Mn-Fe-Pt-Ni compound MnFe3PtNi3 in Imm2, orthorhombic by DFT (PBEsol) -> near-Fermi-level density of states (DOS, window half-width ≈ 0.2 eV) 1.002 states/eV per atom, spin polarization around the Fermi energy 6.90 %, highest spin moment of any atom 2.636 μ_B
Ag-Co-Pt-Al compound Ag2Co2PtAl5 in C2/m, monoclinic by v2-sregTM -> near-Fermi-level density of states (DOS, window half-width ≈ 0.2 eV) 0.443 states/eV per atom
Fe2WCSn in P4/mmm, tetragonal by HSE06 hybrid DFT -> near-Fermi-level density of states (DOS, window half-width ≈ 0.2 eV) 0.265 states/eV per atom, spin polarization around the Fermi energy -71.26 %, Hill shear modulus 102.4 GPa, VRH Young's modulus 252.0 GPa, C11 302.7 GPa, C12 98.65 GPa
Ti-W compound Ti4W5 in I4/mmm, tetragonal, uniaxially strained by +3.6% along [100] by vdW-DF-cx -> near-Fermi-level density of states (DOS, window half-width ≈ 0.2 eV) 1.222 states/eV per atom
La2RuAlO6 (lanthanum ruthenium aluminum oxide) in R-3, rhombohedral by DFT (PBEsol) -> near-Fermi-level density of states (DOS, window half-width ≈ 0.2 eV) 0.453 states/eV per atom, spin polarization around the Fermi energy -84.94 %, highest spin moment of any atom 0.703 μ_B
In3Au2P5 in P4/mmm, on the lattice of In3Ga2P5 by WC+SOC -> near-Fermi-level density of states (DOS, window half-width ≈ 0.2 eV) 0.463 states/eV per atom
Ta-Ru-Co compound TaRuCo2 in I4/mmm, tetragonal, (001) plane strained biaxially by +0.8% by LDA (VWN) -> near-Fermi-level density of states (DOS, window half-width ≈ 0.2 eV) 0.896 states/eV per atom, mean Fermi velocity ⟨vF⟩ 2.814 10⁵ m/s
CuGaTe2 (copper gallium telluride) in Pm, monoclinic, (001) plane strained biaxially by -0.8% by r²SCAN+D3(BJ) -> near-Fermi-level density of states (DOS, window half-width ≈ 0.2 eV) 0.027 states/eV per atom, strain energy Es 0.890 meV/atom, mean in-plane stress (negative in compression) -0.650 GPa